First-principles data

[PBEsol ΔSCF on r2SCAN+rVV10 geometries] dried non-crystalline SiO2 with strained, surface-exposed Si and free OH at an areal density of 1.4 nm⁻², C atom (in C2H5S; bonded to 3 H and C) of reacted EtSH (split into C2H5S (on Si) and H (on O)), adsorbate coverage of 0.69 per nm² (remark: its lab check passed, but had no case like this; one small patch, and a learned potential made the glass; the surface is metastable, as it has a lower form; other products may be lower): C 1s core ionization energy (relative to the vacuum level of the surface with no adsorbate, calibrated using one experimental peak) = 289.97 eV
[PBEsol ΔSCF on r2SCAN+rVV10 geometries] (0001) face of ruthenium with 25% of its hcp hollows filled by oxygen in a 2×2 superstructure, C atom (bonded to 3 H and C) of intact adsorbed Si(nPr)Cl3, adsorbate coverage of 0.99 per nm² (remark: its lab check passed, but had no case like this; at best metastable, as a reacted form is lower): carbon 1s electron binding energy below the Fermi level after calibration against a single experimental peak = 284.13 eV